Calculated properties

crystal & case & theory & remark & result \\
\hline
monoclinic ZrO2 & Ge-Ga pair (Ge_Zr–Ga_Zr), charge 0, spin 1/2, about C1 symmetry, nucleus: O with 1 Ga at 1.91 Å and 2 Zr at 2.21 to 2.25 Å, 2.26 Å from the atom with the most spin & HSE & a lower, rearranged state exists & ¹⁷O principal hyperfine coupling constant (smallest in magnitude) -5.79 MHz; ¹⁷O HFC principal value Aii (second largest in magnitude) -6.34 MHz; largest-magnitude principal value of the ¹⁷O hyperfine tensor -188 MHz; core contribution to the ¹⁷O Fermi contact term 52.0 MHz \\
amine-functionalized monoclinic HfO2(001) (3.8 bridging NH2 per nm², 3.8 bridging OH per nm²) & band of the Hf-N stretch of NH bonded to three Hf (mixed with the antisymmetric Hf-O stretch of O bonded to three Hf; skeletal bend at Hf bonded to N and five O; the lower in wavenumber of 2 such; one mode per cell) at the reacting site after the step N-H* + HfCl4 → N-HfCl3* + HCl, 1.1 nm² cell & r²SCAN+rVV10 & the product may have lower forms; less sure, as it couples to atoms that were held & participation of the named motion in the band 33 % \\